Calculated properties

1. YMgAu4Zn2 (R-3m, rhombohedral): DFT-r2SCAN DOS at the Fermi level (SOC included) 0.39 per eV per atom
2. Sc2CoIr (P4/mmm): DFT-r2SCAN DOS at the Fermi level (SOC included) 0.24 per eV per atom, cohesion energy calculated with SO coupling 5.50 eV/atom
3. CoNiPt (I4mm, tetragonal): DFT-r2SCAN DOS at the Fermi level (SOC included) 0.78 per eV per atom, cohesion energy calculated with SO coupling 4.84 eV/atom
4. Ta2CrMn8Al (Cm): DFT-r2SCAN DOS at the Fermi level (SOC included) 0.59 per eV per atom, cohesion energy calculated with SO coupling 4.00 eV/atom